Calculated properties

Pt2SSe5Sn (space group Cm) by HSE03 => calculated band gap 0.90 eV
LiNbO2 (space group P63/mmc), Sb substituting for Li, 1 in 8 by PBEsol+SOC => net spin moment of the cell 1.989 μB, largest spin moment on one atom 0.495 μB, largest orbital moment on one atom, in size 0.008 μB
Br4CaRb2(110) surface (space group C2/m), 8.2 Å thick by HLE17 => ionization potential 7.76 eV
In3AlAs3Sb (space group Pmm2), S substituting for Sb, 1 in 4 by r2SCAN => substitution energy -0.30 eV